compound & space group & case & theory & remark & top optical phonon [cm⁻¹] \\
\hline
Cd4S3Te & P3m1 & -3.6% biaxial strain in the (0001) plane, other dimensions held & Stillinger-Weber (force field) & without LO-TO splitting & 393 \\
SnSiO4 & Cmmm, orthorhombic & +1% uniaxial strain along [100] & DFT-PBE & without LO-TO splitting & 794 \\
TaNbSe5 & Pmn21 & - & MACE-MPA-0+D3(BJ) (machine-learned potential) & without LO-TO splitting & 359 \\
Ba2NiCl4I2 & I4/mmm & - & MACE-MPA-0 (machine-learned potential) & without LO-TO splitting & 295 \\